[r2SCAN on HSE06 geometries] 4H-SiC, Mg_{Si}–N_{C} center, 4H polytype, charge +1, spin 1, on the hexagonal site of C and the quasi-cubic site of Si, about Cs symmetry, nucleus: C with 4 Si at 1.88 to 1.90 Å, 2.9 Å from the atom with the most spin, mean of 2 alike (remark: in a test radical the isotropic part was over 25% off the all-electron value): A_iso(¹³C) = 6.58 MHz, axial component b of the carbon-13 hyperfine tensor (A∥ = a + 2b) = 3.21 MHz
[DD-PBE0 on HSE06 geometries] C [Fd-3m], Mg_{C}–V_{C} center, charge +1, spin 3/2, about C2h symmetry, nucleus: C with 4 C at 1.53 to 1.55 Å, 2.4 Å from the atom with the most spin, mean of 2 alike (remark: a state with opposed spins is lower; the ground state is unsure): A_iso(¹³C) = 8.07 MHz, axial component b of the carbon-13 hyperfine tensor (A∥ = a + 2b) = 1.60 MHz, integrated spin magnetization in the atom's Voronoi volume = 0.034 electrons